(100)-oriented MgSiTe4Tl2 surface in #121, 16.7-Å-thick slab; WC (remark: doubtful: it includes the strain energy of another functional's geometry); surface energy σ: 0.18 J/m2
Ba2Si (dibarium silicide) in #62, (001)-oriented surface, 5.0-Å-thick slab; r2SCAN meta-GGA; surface energy σ: 0.34 J/m2